First-principles data

amorphous InGaZnO₄, O atom (bonded to 2 Ga and 1 Zn; 2.59 Å from the defect) at interstitial H (charge -1; as H on metal; nearest metals In at 1.9 Å, In at 2.2 Å, Ga at 2.6 Å, Ga at 2.6 Å and Zn at 2.8 Å)
functional: DFT (r2SCAN)
remark: such values missed their lab check; a learned potential made the glass; usually not the lowest form at this charge
¹⁷O C_Q: 5.08 MHz
EFG asymmetry parameter η: 0.38

ScAl₃ (No. 221), molybdenum incorporated on the scandium sublattice (Mo_Sc), rich conditions defined by equilibrium with the elemental solids or by vacancy formation energies falling to zero, other intermetallic or compound phases disregarded
functional: PBEsol on r2SCAN geometries
remark: not checked against measurements
Mo impurity formation energy in the Al-rich limit, referenced to bulk Mo: -0.21 eV
Mo impurity formation energy in the Sc-rich limit, referenced to bulk Mo: 1.68 eV

CH₂NCH adsorbed on the (010) surface of NiSi with mixed Ni/Si termination (lattice parameters b < a < c)
functional: rev-vdW-DF2
d_min(C–Si), adsorbate C to surface Si: 1.90 Å
d_min(C–Ni), adsorbate C to surface Ni: 2.18 Å
d_min(N–Si), adsorbate N to surface Si: 1.81 Å
carbon–hydrogen bond length in the adsorbate: 1.10 Å
longest C-N bond length in the adsorbate: 1.46 Å

a-Si₃N₄ slab terminated by NH₂ (4.3 nm⁻²) and NH (4.3 nm⁻²), reaction [C5H7O2]* + HfCp(NMe2)3 → NMe2* + [C5H7O2]Hf(C5H5)(NMe2)2 (HfCp(NMe2)3 = (cyclopentadienyl)tris(dimethylamido)hafnium) at a full inhibitor layer of acetylacetone (enol) (bound by Hacac + NH2* → C5H7O2* + NH3; 3.4 per nm²), 1.16 nm² supercell, gas pressure 10 Pa
functional: transition-state theory on r2SCAN+rVV10
remark: not checked against measurements; a structure isn't fully relaxed; from a constrained structure, not a true saddle; its edge-sharing tetrahedra may be unusually reactive; one patch of a glass that a learned potential made; other bonds change too; the final products' energy is unknown; the slab has a lower form; with estimated vibrations
log₁₀ of the net reaction rate per surface site (s⁻¹) at 150 °C, side reactions ignored: -60.1
log₁₀ of the net reaction rate per surface site (s⁻¹) at 250 °C, side reactions ignored: -49.4
log₁₀ of the net reaction rate per surface site (s⁻¹) at 350 °C, side reactions ignored: -42.2